DFT results

* gaseous Ga(NCO)3⁻, doublet, anion of: tris(isocyanato)gallium: ωB97X-D3(BJ) ZPE correction 1.068 eV
* gaseous AlHFCl⁻, doublet, anion of: chlorofluorohydridoaluminium: ωB97X-D3(BJ) ZPE correction 0.259 eV
* gaseous Ru(OMe)2⁺, doublet, cation of: dimethoxoruthenium: ωB97X-D3(BJ) (remark: a ground state's spin is unsure) ZPE correction 2.282 eV
* gaseous WO2Et2⁺, doublet, rearranged, cation of: diethyldioxotungsten: ωB97X-D3(BJ) ZPE correction 3.624 eV
* gaseous Ge(NMe2)2, name: bis(dimethylamido)germanium: ωB97X-D3(BJ) ZPE correction 4.508 eV
* gaseous HfF2(NH3)⁺, doublet, cation of: amminedifluorohafnium: ωB97X-D3(BJ) ZPE correction 1.146 eV, lowest vibrational frequency in the harmonic approximation 42 cm-1, highest harmonic vibrational frequency 3516 cm-1
* gaseous ZnMe(hmds)⁻, doublet, anion of: (bis(trimethylsilyl)amido)(methyl)zinc: ωB97X-D3(BJ) (remark: the ion is at best metastable) ZPE correction 7.157 eV
* gaseous SiCl2(NCO)⁻, singlet, anion of: dichloro(isocyanato)silicon: ωB97X-D3(BJ) ZPE correction 0.443 eV, lowest vibrational frequency in the harmonic approximation 21 cm-1, highest harmonic vibrational frequency 2356 cm-1
* gaseous POCl⁺, doublet, cation of: chlorooxophosphorus: ωB97X-D3(BJ) ZPE correction 0.134 eV
* gaseous IrMe3⁺, doublet, cation of: trimethyliridium: ωB97X-D3(BJ) ZPE correction 2.963 eV
* gaseous SnCl2(py)⁺, doublet, cation of: dichloro(pyridine)tin: ωB97X-D3(BJ) ZPE correction 2.570 eV
* gaseous TiCpBr, name: bromo(cyclopentadienyl)titanium: ωB97X-D3(BJ) ZPE correction 2.307 eV
* gaseous SnCl2(NEtMe)⁻, singlet, anion of: dichloro(ethylmethylamido)tin: ωB97X-D3(BJ) ZPE correction 3.042 eV
* gaseous ZnCl(OPh)⁺, doublet, cation of: chloro(phenoxo)zinc: ωB97X-D3(BJ) ZPE correction 2.612 eV
* gaseous GaMe(OH2)⁺, doublet, cation of: aqua(methyl)gallium: ωB97X-D3(BJ) ZPE correction 1.625 eV, lowest vibrational frequency in the harmonic approximation 79 cm-1, highest harmonic vibrational frequency 3862 cm-1
* gaseous LaBr2(NH2)⁺, doublet, cation of: amidodibromolanthanum: ωB97X-D3(BJ) ZPE correction 0.687 eV, lowest vibrational frequency in the harmonic approximation 45 cm-1, highest harmonic vibrational frequency 3551 cm-1
* gaseous RuBr2(CO)2⁻, doublet, anion of: dibromodicarbonylruthenium: ωB97X-D3(BJ) ZPE correction 0.504 eV, lowest vibrational frequency in the harmonic approximation 32 cm-1, highest harmonic vibrational frequency 2110 cm-1
* gaseous AlH2(OEt)⁺, doublet, cation of: ethoxodihydridoaluminium: ωB97X-D3(BJ) ZPE correction 2.176 eV
* gaseous Ta(NEt)H3⁻, doublet, anion of: (ethylimido)trihydridotantalum: ωB97X-D3(BJ) ZPE correction 2.336 eV
* gaseous MoO(NMe2)2, name: bis(dimethylamido)oxomolybdenum: ωB97X-D3(BJ) ZPE correction 4.592 eV
* gaseous NbF5(OH2)⁻, doublet, anion of: aquapentafluoroniobium: ωB97X-D3(BJ) ZPE correction 0.958 eV
* gaseous NbMe2⁻, quintet, anion of: dimethylniobium: ωB97X-D3(BJ) (remark: a ground state's spin is unsure) ZPE correction 1.796 eV
* gaseous NH2Cl⁺, doublet, cation of: chloroamine: ωB97X-D3(BJ) ZPE correction 0.702 eV
* gaseous SiCl2(NMe2)⁺, singlet, cation of: dichloro(dimethylamido)silicon: ωB97X-D3(BJ) ZPE correction 2.415 eV